Simulation summary

| Formula | System | Method | Remark | Shortest bond from adsorbate O to surface La [Å] | Shortest bond from adsorbate C to surface O [Å] | Largest change in C-O bond length on adsorption [Å] | Largest change in O-H bond length on adsorption [Å] | Largest change in C-H bond length on adsorption [Å] |
|---|---|---|---|---|---|---|---|---|
| HCOOH on clean hexagonal La$_2$O$_3$(0001) | not dissociated, surface concentration 0.83E14 cm-2 | r2SCAN+rVV10 | at best metastable, as a reacted form is lower in r2SCAN+rVV10; a bond of the surface opens | 2.48 | 1.34 | 0.237 | -0.008 | 0.006 |